First-principles data

We ran DFT-r2SCAN on Ti$_6$BSb$_2$ [P$\bar{6}$2m] and found that its cell parameter a is 7.012 Å, its cell length c is 3.534 Å, its density is 5.976 g cm⁻³, its average nearest-neighbour interatomic distance is 2.550 Å and its mean nearest-neighbour (NN) distance of titanium for a coordination number of 2 is 2.545 Å.
We ran DFT-r2SCAN on a Co substitutional on Fe (site 1 of 3) in Fe$_5$Ge$_3$ [C2/c] (site fraction 1/20) and found that its cell parameter a is 10.76 Å, its cell parameter along the b axis is 6.908 Å, its cell length c is 6.448 Å, its mean dopant–neighbour distance over the 12 closest atoms is 2.624 Å and its change in cell volume per atom is -0.296 %.
When an As substitutional on Si (next to 4 Ir and 1 Si) in La$_2$Ir$_3$RhSi$_4$ [C222] (site fraction 1/12) is calculated with DFT-r2SCAN, the cell parameter a is 5.830 Å, the cell parameter along the b axis is 5.831 Å, the cell length c is 10.43 Å, the mean dopant–neighbour distance over the 5 closest atoms is 2.553 Å and the change in cell volume per atom is 0.378 %.
We ran DFT-r2SCAN on RbH$_2$SeI [Pmma] and found that its cell parameter a is 10.14 Å and its cell parameter along the b axis is 5.326 Å.